Computed values

| crystal | space group | case | method | remark | static k value |
|---|---|---|---|---|---|
| monoclinic MgCdSeS | Cc | - | PBEsol | - | 8.4 |
| monoclinic InAlSTe | Pm | - | PBEsol | - | 21.4 |
| NaHClF | Pmn21 | - | PBEsol | - | 5.6 |
| rhombohedral HgBe3S3Se | R3m | - | PBEsol | doubtful | 10.6 |
| monoclinic FrRbKH3 | C2/m | - | r²SCAN | - | 9.0 |
| K2NaNbSe4 | I-42m | - | PBEsol | - | 9.7 |
| tetragonal K2AgOBr | P4/mmm | - | GAM | - | 8.7 |
| Be2Zn3Se5 | R3m | - | r²SCAN | - | 8.7 |
| rhombohedral GaAlB3N5 | R3m | +1.5% biaxial strain in the (0001) plane, other dimensions held | PBEsol | - | 10.3 |
| rhombohedral MgCdZn2Se4 | R3m | - | PBEsol | doubtful | 9.9 |
| CsIrSe2 | P-3m1 | - | PBEsol | - | 13.3 |
| LiTaS3 | R3c | - | r²SCAN+D3(BJ)-ATM | doubtful | 93.9 |